Computed values

formula; symmetry; system; theory; result
PtCu; Pmc21; Au substituting for Pt (next to 9 Cu and 3 Pt), 1 in 12; HSE06; D(E) averaged from about 0.4 eV below to about 0.4 eV above EF 0.419 states/eV per atom
Zn₆MgS₆Se; R3m, No. 160; neutral oxygen interstitial, 42-site supercell; HSE06; "theoretical max. energy gap near EF 2.879 eV; theoretical energy gap between occupied and unoccupied states 2.879 eV"
SrZnBiF; P4/nmm; -; PBEsol; volume per atom 22 Å^3/atom
SrBaLi₂Sb₂; P3̄m1, No. 164; (112̄0) facet, 12.1 Å thick; HISS; theoretical minimum direct band gap 1.720 eV
LiTl2FeF6; Fm-3m; neutral Tl vacancy, 40-atom cell, from the pure elements; r2SCAN+rVV10; defect formation energy 3.4 eV
ScAgTe2; P-421m; -; r2SCAN; volume per atom 27 Å^3/atom
InSc₅YN₇; Cm, No. 8; neutral lithium interstitial, 28-site supercell; PBEsol; "theoretical max. energy gap near EF 0.605 eV; theoretical energy gap between occupied and unoccupied states 0.000 eV"
Sn₂FeZrHf₅; Amm2, No. 38; -; PET-OMat-S (machine-learned potential); volume per atom 21 Å^3/atom